Computed values

* TaW$_2$GeSi$_5$ in I4mm, (001) surface: r2SCAN meta-GGA γ$_{surf}$ 1.78 J/m2
* CaNiH3 in Pm-3m, (210) surface, no spin: r2SCAN meta-GGA γ$_{surf}$ 1.15 J/m2
* orthorhombic perovskite CeMnO$_3$, (121) surface: r2SCAN meta-GGA γ$_{surf}$ 1.05 J/m2
* Ta3SeS8 in P21/m, (001) surface: r2SCAN+rVV10 γ$_{surf}$ 0.23 J/m2
* TlSb2I3 in C2/m, (10-1) surface: r2SCAN+rVV10 γ$_{surf}$ 0.19 J/m2
* LuC in Fm-3m, (311) surface: r2SCAN meta-GGA γ$_{surf}$ 1.21 J/m2
* barium oxide Ba$_3$O in P6$_3$/mcm, (10$\bar{1}$0) surface: r2SCAN+rVV10 γ$_{surf}$ 0.29 J/m2
* Th$_3$PoO$_8$ in R$\bar{3}$m, (10$\bar{1}$4) surface: r2SCAN meta-GGA γ$_{surf}$ 0.89 J/m2
* yttrium tantalum iridium antimonide YTaIr$_2$Sb$_2$ in I$\bar{4}$2d, (102) surface: r2SCAN meta-GGA γ$_{surf}$ 1.65 J/m2
* BiSc$_2$GeO$_2$ in P4/nmm, (001) surface: DFT (PBEsol) γ$_{surf}$ 0.25 J/m2
* AgGe$_2$P$_3$ in Cmc2$_1$, (110) surface: r2SCAN+rVV10 γ$_{surf}$ 0.69 J/m2
* iron ruthenium silicide Fe$_4$RuSi$_5$ in R$\bar{3}$m, (10$\bar{1}$4) surface, without spin polarization: DFT (PBEsol) γ$_{surf}$ 2.36 J/m2
* lithium zinc phosphide LiZnP in F$\bar{4}$3m, (211) surface: r2SCAN meta-GGA γ$_{surf}$ 0.89 J/m2
* LuYCo$_4$ intermetallic in P$\bar{3}$m1, (10$\bar{1}$0) surface: r2SCAN meta-GGA γ$_{surf}$ 1.44 J/m2
* Ag2InGaTe3Se in P1, (001) surface: r2SCAN meta-GGA γ$_{surf}$ 0.29 J/m2
* La$_8$BiP$_6$S in Fm$\bar{3}$m, (100) surface: DFT (PBEsol) γ$_{surf}$ 0.64 J/m2